compound & symmetry & theory & electronic DOS at the Fermi energy [per eV per atom] \\
\hline
hexagonal B2 Pr1 Rh3 & P6/mmm, No. 191 & r2SCAN meta-GGA & 0.52 \\
BaNiSn & No. 62 & r2SCAN meta-GGA & 0.66 \\
BiSc$_{3}$Te$_{2}$ & No. 139 & r2SCAN+rVV10 & 0.62 \\
La$_{2}$Pd$_{3}$ZnGe$_{4}$ & No. 115 & r2SCAN meta-GGA & 0.36 \\
YTa$_{2}$Fe$_{9}$ & No. 166 & r2SCAN meta-GGA & 0.49 \\
Co$_{8}$MnS$_{8}$ & No. 225 & r2SCAN meta-GGA & 0.49 \\
Co4Ni & Immm & r2SCAN meta-GGA & 0.86 \\
La$_{2}$CrIr$_{3}$As$_{4}$ & No. 115 & r2SCAN meta-GGA & 0.39 \\